Computed values

Q: What does AMSET (r²SCAN's bands fitted to HSE06's, with spin-orbit coupling) give for tetragonal Ga2GeI2 [I-4m2] (temperature: 300, bands: hse06, carriers: holes, doping: 19)?
A: The Seebeck coefficient with 10¹⁹ holes per cm³ at 300 K by AMSET is 296 μV/K.